DFT results

According to r2SCAN, intermetallic Au₂GaSn₂ (space group Cmc2₁) (+2.4% uniaxial deformation along [010]) has a longest distance from Ga to its first shell of neighbours of 2.751 Å and a mean transverse strain of -0.928 %.

According to r2SCAN, intermetallic Ta₄Ga₃Al (space group Pmm2) (+1.5% uniaxial deformation along [001]) has a longest distance from Ga to its first shell of neighbours of 2.964 Å and a mean transverse strain of -0.397 %.

At the r2SCAN level, the copper zinc gallium sulfide Cu₂ZnGa₂S₅ (space group Cm) (ε_biax = -1.2% in the (010) plane) shows a longest distance from Ga to its first shell of neighbours of 2.328 Å and a strain normal to the (010) plane of 0.902 %.

At the PBEsol level, intermetallic FeCo₆Ga₃ (space group P2₁/m) (+3% uniaxial deformation along [100]) shows a longest distance from Ga to its first shell of neighbours of 2.954 Å and a mean transverse strain of -0.974 %.

According to r2SCAN, BaRu2Ga5 (space group Immm) has a longest distance from Ga to its first shell of neighbours of 3.235 Å.

At the rVV10 level, CH₇Ga₃O (space group P-1) shows a longest distance from Ga to its first shell of neighbours of 1.757 Å.

According to HSE06, the magnesium gallium tin nitride MgGa₂SnN₄ (space group Pmm2) (-2.4% uniaxial deformation along [010]) has a longest distance from Ga to its first shell of neighbours of 2.042 Å and a mean transverse strain of 0.610 %.

At the HSE06 level, AlGaK₄Li₂P₄ (space group I222) (ε_biax = +0.75% in the (001) plane) shows a longest distance from Ga to its first shell of neighbours of 2.442 Å and a strain normal to the (001) plane of -0.629 %.

According to r2SCAN, the tin gallium sulfide SnGa₄S₇ (space group Pc) (ε_biax = +1% in the (001) plane) has a longest distance from Ga to its first shell of neighbours of 2.351 Å and a strain normal to the (001) plane of -0.378 %.

At the r2SCAN level, the barium indium gallium oxide Ba₂InGaO₅ (space group Cm) (ε_biax = +0.5% in the (001) plane) shows a longest distance from Ga to its first shell of neighbours of 2.142 Å and a strain normal to the (001) plane of -0.600 %.

At the HSE06 level, AsGa₄PSb₂ (space group Amm2) shows a longest distance from Ga to its first shell of neighbours of 2.624 Å.

At the HSE06 level, Ga₂O₈SbTa (space group Cmmm) (at 6 GPa) shows a longest distance from Ga to its first shell of neighbours of 1.989 Å and a change in volume of -2.659 %.

According to r2SCAN+rVV10, the palladium gallium fluoride PdGa₂F₈ (space group C2/m) (at 2 GPa) has a longest distance from Ga to its first shell of neighbours of 1.998 Å and a change in volume of -3.203 %.

According to PBEsol, AlAsGaP (space group Pmm2) (ε_biax = +2.25% in the (100) plane) has a longest distance from Ga to its first shell of neighbours of 2.476 Å and a strain normal to the (100) plane of -1.200 %.

At the HSE06 level, Al₈AsGa₂P₄Sb₅ (space group C2) (ε_biax = -1% in the (001) plane) shows a longest distance from Ga to its first shell of neighbours of 2.603 Å and a strain normal to the (001) plane of 0.909 %.

At the r2SCAN level, W4CuAgGa2 (space group Pm) (+1.5% biaxial strain in the (001) plane) shows a longest distance from Ga to its first shell of neighbours of 3.228 Å and a strain normal to the (001) plane of -1.612 %.

At the HSE06 level, AgAs₂CuGa₄Te₄ (space group C222) (at 4 GPa) shows a longest distance from Ga to its first shell of neighbours of 2.593 Å and a change in volume of -6.029 %.

According to HSE06, Al2Ga3N3As2 (space group C2) (-3% biaxial strain in the (001) plane) has a longest distance from Ga to its first shell of neighbours of 2.045 Å and a strain normal to the (001) plane of 2.645 %.

At the r2SCAN level, AsGaInSb (space group Cm) (at 1 GPa) shows a longest distance from Ga to its first shell of neighbours of 2.702 Å and a change in volume of -1.752 %.

At the HSE06 level, Sc2InGaN4 (space group Ima2) shows a longest distance from Ga to its first shell of neighbours of 2.026 Å.

At the r2SCAN level, AlAs₃Ga₄P₂ (space group Imm2) (ε_biax = +2.4% in the (010) plane) shows a longest distance from Ga to its first shell of neighbours of 2.485 Å and a strain normal to the (010) plane of -1.119 %.

According to HSE06, AsGa₃In₂P₄ (space group Cm) (at 6 GPa) has a longest distance from Ga to its first shell of neighbours of 2.396 Å and a change in volume of -6.544 %.

According to HSE06, Al₇As₆GaP₂ (space group Pm) (ε_biax = +1% in the (100) plane) has a longest distance from Ga to its first shell of neighbours of 2.484 Å and a strain normal to the (100) plane of -0.757 %.

At the r2SCAN level, the gallium scandium nitride GaSc₂N₃ (space group Cmcm) (ε_biax = -3% in the (100) plane) shows a longest distance from Ga to its first shell of neighbours of 2.186 Å and a strain normal to the (100) plane of 3.593 %.

At the r2SCAN level, AgCu₄Ga₂LiS₈ (space group Amm2) (ε_biax = +2% in the (010) plane) shows a longest distance from Ga to its first shell of neighbours of 2.320 Å and a strain normal to the (010) plane of -2.308 %.

At the r2SCAN level, Al4GaNP4 (space group Imm2) (+1% uniaxial strain along [001]) shows a longest distance from Ga to its first shell of neighbours of 2.362 Å and a mean transverse strain of -0.324 %.

According to r2SCAN, Ni3Cu2Ga (space group Cmmm) has a longest distance from Ga to its first shell of neighbours of 2.613 Å.

According to r2SCAN, As₄B₂GaIn (space group Cm) (at 2.5 GPa) has a longest distance from Ga to its first shell of neighbours of 2.491 Å and a change in volume of -2.589 %.

According to r2SCAN, Ni3AgCuGa3 (space group Pmm2) (+0.75% biaxial strain in the (100) plane) has a longest distance from Ga to its first shell of neighbours of 2.860 Å and a strain normal to the (100) plane of -0.786 %.

According to r2SCAN, the strontium calcium gallium phosphide Sr₂CaGa₂P₄ (space group P1) has a longest distance from Ga to its first shell of neighbours of 2.458 Å.

According to r2SCAN, the zirconium gallium nitride Zr₃GaN (space group Cmcm) has a longest distance from Ga to its first shell of neighbours of 2.966 Å.

At the HSE06 level, the cesium gallium telluride CsGaTe₂ (space group Ama2) shows a longest distance from Ga to its first shell of neighbours of 2.645 Å.